Simulation summary

Re₂S₂TeSe (Imm2, orthorhombic) | WC | formation energy -0.46 eV atom⁻¹
Mn₃HgS₃Te (Pmm2, orthorhombic) | r²SCAN (remark: not the ground state; without LO-TO splitting) | highest optical phonon frequency at Γ 286 cm-1
Ru₂SiP (P4/mmm, tetragonal) | HSE06 (remark: doubtful) | average electron speed at the Fermi level 6.569 10⁵ m/s
BeZn₄SSe₄ (R3m, rhombohedral) | PBEsol | V/N 20.6 Å^3/atom
Au2SiSe3 (Cc) | HSE06 (remark: without LO-TO splitting) | highest optical phonon frequency at Γ 461 cm-1
NbIrPb (F-43m, cubic) | HSE06 | CBM effective mass 0.28 m_e
WRh₂Cu (Pmmm, orthorhombic) | optB88-vdW | V/N 14.0 Å^3/atom
Ti₄AlN₂S (P-6m2, hexagonal) | MACE-MPA-0 (machine-learned potential) | V/N 12.7 Å^3/atom
IrRu₃ (Imm2, orthorhombic) | HSEsol+SOC | N(E) within ~0.4 eV of EF 0.628 states/eV per atom | mixing enthalpy (reference states: Ru and Ir, both in space group P63/mmc) -74.38 meV/atom
HfNiP (P-6m2, hexagonal) | PBEsol+DMFT | largest local d moment surviving at long times in the paramagnet 0.052 Bohr magnetons | largest instantaneous d-electron local moment 0.984 Bohr magnetons | quasiparticle mass renormalization 1.068
LiNbSeO₆ (R3, rhombohedral) | PBEsol (remark: doubtful: two programs disagree under PBEsol) | hole effective mass (harmonic mean over directions) 2.410 m_e
ScInTe₂ (C2/m, monoclinic) | r2SCAN+SOC | V/N 30.9 Å^3/atom
Al₂WO₆ (P-31m, trigonal), at 10 GPa | r²SCAN | V/N 9.0 Å^3/atom
CaMg₅P₄ (P-3m1, trigonal) | PBEsol | hole effective mass (harmonic mean over directions) 0.308 m_e | Hill shear modulus 35.72 GPa | VRH-averaged elastic modulus E 89.96 GPa | C11 117.8 GPa | C12 50.49 GPa
CsTlK2I4 (P2/m) | PBEsol | elastic-constant Debye temperature TD 107.8 K
W8Pd (I4/mmm) | PBEsol | calculated density 18.58 g cm⁻³ | average nearest-neighbor distance 2.699 Å | lattice parameter along the a axis 9.412 Å | unit-cell parameter c 3.183 Å | average distance from the W site to its first coordination shell 2.840 Å